DFT results

Calculations on a (11-20) slab of trigonal BaBr6Ca2 (space group No. 162) (t_film = 7.4 Å) with vdW-DF2 yield a computed direct gap Eg,dir of 3.959 eV. Calculations on a (1 0 0) slab of monoclinic CuO2Rb (space group No. 15) (t_film = 12.7 Å) with PBEsol yield a computed direct gap Eg,dir of 0.799 eV. With WC, we obtain for monoclinic Cu2S3Zr (space group No. 12) a computed direct gap Eg,dir of 0.636 eV. Calculations on the (001) surface of AlP (space group P42/mnm) (15.6 Å film) with HISS yield a computed direct gap Eg,dir of 2.937 eV. Measurements on bulk AlP (zincblende, F-43m) find a smallest direct gap of 3.58 eV (300 K). With HSE12s, we obtain for a two-dimensional crystal of monoclinic S3TeW2 (space group No. 12) (1L nanosheet) a computed direct gap Eg,dir of 1.976 eV. Calculations on a (1 1 0) slab of monoclinic indium niobate (space group No. 12) (t_film = 11.1 Å) with HSE06 yield a computed direct gap Eg,dir of 5.008 eV. Calculations on a (100)-oriented film of barium thioaluminate (thickness t ≈ 8 Å (ordered-cell indices), O substitution at the outermost S sites) with HSE06 yield a computed direct gap Eg,dir of 4.243 eV. With HSE06, we obtain for a two-dimensional crystal of hexagonal SeSnTeZn (space group No. 186) (1L nanosheet) a computed direct gap Eg,dir of 2.495 eV.